Simulation summary

When LaNbO4 (C2/c) is measured, the static permittivity is 20 (ceramic, microwave frequency). Calculations on m-lanthanum niobate with r2SCAN yield a static dielectric constant of 23.7.